Calculated properties

amorphous Al$_2$O$_3$ film surface with an areal OH density of 7.2/nm², reaction C6H13S* + H2 → HexSH + H* at a full inhibitor layer of hexanethiol (bound by HexSH + OH* → C6H13S* + H2O; 4.5 per nm²), 1.11 nm² surface unit cell by r2SCAN+rVV10 (remark: one patch of a glass that a learned potential made; the slab has a lower form) -> Bader charge of the reacting Al atom at the transition state 2.55 e, Bader charge of the reacting S atom at the transition state -0.47 e